crystal  symmetry  case  method  remark  smallest-magnitude principal value of the ¹⁷⁷Hf hyperfine tensor [MHz]  principal component of A(¹⁷⁷Hf) with the second-largest magnitude [MHz]  ¹⁷⁷Hf HFC principal value A_ii (greatest in magnitude) [MHz]
o-hafnium oxide  No. 29  O–Si complex (O_i–Si_Hf), charge -1, spin 1/2, about C1 symmetry, nucleus: Hf with 7 O at 2.03 to 2.21 Å, 3.42 Å from the atom with the most spin  hybrid DFT (HSE06)  this charge is never the stable one; the electron may be partly the host's own; the isotropic part lacks core polarization  -6.42  -9.94  -10.7